{"compound": "FeInIr2", "space_group": "Pm-3m", "method": "vdW-DF-C09", "net magnetic moment μ [μB per atom]": 1.04}
{"compound": "GeMn2", "space_group": "P6_3/mmc", "system": "-2% [0001] uniaxial strain", "method": "mBEEF", "net magnetic moment μ [μB per atom]": 2.10}
{"compound": "Co2FeMnNi", "space_group": "Fmm2", "method": "vdW-DF2", "net magnetic moment μ [μB per atom]": 1.34}
{"compound": "MnS2", "space_group": "P-3m1", "method": "LDA+SOC", "net magnetic moment μ [μB per atom]": 0.89}
{"compound": "ScMnPt4", "space_group": "F-43m", "method": "GGA-PBEsol", "net magnetic moment μ [μB per atom]": 0.76}
{"compound": "CsI6MnSc", "space_group": "P312", "system": "ε_biax = +1.5% in the (0001) plane", "method": "DFT-LDA", "net magnetic moment μ [μB per atom]": 0.56}
{"compound": "Al3Fe5", "space_group": "Cmmm", "system": "+1.5% [001] uniaxial strain", "method": "DFT-LDA", "net magnetic moment μ [μB per atom]": 0.39}
{"compound": "Co3NbTi2", "space_group": "Amm2", "system": "10 GPa", "method": "r2SCAN meta-GGA", "net magnetic moment μ [μB per atom]": 0.61}
{"compound": "BrCs2F6Fe", "space_group": "I4/mmm", "system": "(001)-layered antiferromagnetic order", "method": "mTASK", "net magnetic moment μ [μB per atom]": 0.00}
{"compound": "TiCr2AlC2", "space_group": "P63/mmc", "system": "at 5 GPa", "method": "GGA-PBEsol", "net magnetic moment μ [μB per atom]": 0.12}
{"compound": "CrNbPt6", "space_group": "P4/mmm", "method": "BEEF-vdW", "net magnetic moment μ [μB per atom]": 0.44}
{"compound": "CoFe9MnPt", "space_group": "I4/mmm", "system": "I4/mmm-type order, 0% pairs of dissimilar atoms", "method": "GGA-PBEsol", "net magnetic moment μ [μB per atom]": 2.08}
{"compound": "CuO3Si", "space_group": "Pmma", "system": "ε_biax = -0.8% in the (001) plane", "method": "rev-vdW-DF2", "remark": "not the ground state", "net magnetic moment μ [μB per atom]": 0.20}
{"compound": "NbO4Ti", "space_group": "I-4m2", "system": "shear strain of +4.5% between the [100] and [001] directions", "method": "DFT-LDA", "net magnetic moment μ [μB per atom]": 0.00}
{"compound": "hexagonal Si2U", "system": "ε_biax = +3% in the (10-10) plane", "method": "HSE06 hybrid DFT", "net magnetic moment μ [μB per atom]": 0.68}
{"compound": "CsIrF6", "space_group": "R-3m", "system": "-0.75% uniaxial strain along [0001]", "method": "GGA-PBEsol", "net magnetic moment μ [μB per atom]": 0.25}
{"compound": "CdNi5", "space_group": "Cmmm", "method": "GGA-PBEsol", "net magnetic moment μ [μB per atom]": 0.33}
{"compound": "AgNaVF6", "space_group": "F-43m", "method": "SCAN", "net magnetic moment μ [μB per atom]": 0.11}
{"compound": "Ca2FeO6Pb", "space_group": "I4/m", "system": "keeping the Sr2FePbO6 lattice", "method": "r2SCAN meta-GGA", "net magnetic moment μ [μB per atom]": 0.40}
{"compound": "LaCrO3", "space_group": "R-3c", "method": "HSE06 hybrid DFT", "net magnetic moment μ [μB per atom]": 0.00}
{"compound": "CoIr5", "space_group": "Amm2", "system": "parallel spin alignment", "method": "AM05", "net magnetic moment μ [μB per atom]": 0.24}
{"compound": "NiP2U", "space_group": "P4/nmm", "system": "ε_biax = +1.5% in the (001) plane", "method": "DFT-LDA", "net magnetic moment μ [μB per atom]": 0.22}
{"compound": "Mn2O6Y", "space_group": "P-31m", "method": "TPSS", "net magnetic moment μ [μB per atom]": 0.56}
{"compound": "CuF6Ti", "space_group": "Immm", "system": "keeping the CuZrF6 lattice", "method": "GGA-PBEsol", "net magnetic moment μ [μB per atom]": 0.12}